We ran SG4 on W4Cr9 (R-3m, rhombohedral) ((0001)-plane biaxial strain: -1.6%) and found that its density of states within about 0.4 eV of the Fermi level is 1.099 states/eV per atom.

When NiAu (Pm-3m, cubic) is calculated with DFT (r2SCAN), the density is 15.25 g/cm³, the mean distance to the nearest neighbour is 2.625 Å, the lattice constant a is 3.031 Å and the mean distance from the Ni site to its 8 nearest neighbours is 2.625 Å.